DFT results

When Sr2Y2AgAuSe2Te4 (Amm2) is calculated with HSE06 (remark: doubtful: it includes the strain energy of another functional's geometry), the ΔEf is -1.49 eV per atom. When MgTaRu₂ (No. 123) is calculated with HSE06, the ΔEf is -0.52 eV per atom. When CaTiGa (No. 129) is calculated with vdW-DF3-opt2, the ΔEf is -0.29 eV per atom. We ran MACE-MPA-0 (machine-learned potential) on Sr₂Pd₃Ge (No. 166) and found that its ΔEf is -0.69 eV per atom. When Na₂PtIBr₅ (No. 1) is calculated with rVV10, the ΔEf is -1.12 eV per atom. We ran LDA on Pb₄CdTe₅ (No. 166) and found that its ΔEf is -0.35 eV per atom. When InSc₃Ag₂ (No. 123) is calculated with r2SCAN, the ΔEf is -0.38 eV per atom. We ran LDA on Ga₅P₂As₂Sb (No. 119) (remark: doubtful: it includes the strain energy of another functional's geometry) and found that its ΔEf is -0.27 eV per atom. When EuAgSF (No. 129) is calculated with PBEsol, the ΔEf is -2.03 eV per atom. When K₃P (No. 191) is calculated with PET-OMat-S (machine-learned potential), the ΔEf is -0.19 eV per atom. When K₄Be₄AsP₃ (No. 44) is calculated with PBEsol, the ΔEf is -0.42 eV per atom. We ran HSE06 on Pb₂CdS₃ (No. 71) and found that its ΔEf is -0.58 eV per atom. When Sn₂AsSe (No. 166) is calculated with LDA, the ΔEf is -0.19 eV per atom. We ran PET-OMat-S (machine-learned potential) on Al₄P₃Sb (No. 121) and found that its ΔEf is -0.47 eV per atom. We ran r2SCAN+rVV10 on Sc₄PdHg (No. 123) and found that its ΔEf is -0.45 eV per atom. When Ti₂PtAl₃ (No. 166) is calculated with PET-OMat-S (machine-learned potential), the ΔEf is -0.68 eV per atom.